First-principles data

Q: What does HSE06 give for a Ga atom (bonded to 2 N at 1.89 to 1.94 Å and 1 Ga at 2.46 Å; 2.8 Å from the defect's centre; 1.9 Å into the GaN from the interface) at an N vacancy with added 2 H (charge +3; 0.3 Å into the amorphous SiO2 from the interface) in a stack of SiO2/GaN(1-100) stack (remark: one small model of the interface; atoms move off their sites; the passivant doesn't stay bonded at the defect; a lower structure may be missing)?
A: The IAO partial charge on Ga in the ground state is 0.57 e.

Q: What does HSE06 give for a Ga atom (bonded to 3 N at 1.97 to 2.08 Å and 1 Ga at 2.67 Å; 1.8 Å from the defect's centre; 0.9 Å into the GaN from the interface at the Ga face (0001) of GaN) at an N vacancy (charge -1; 1.6 Å into the GaN from the interface at the Ga face (0001) of GaN) in a stack of pseudomorphic Al0.25Ga0.75N on GaN(0001) (remark: one small model of the interface; the alloy is an ordered stand-in)?
A: The IAO partial charge on Ga in the ground state is 0.54 e.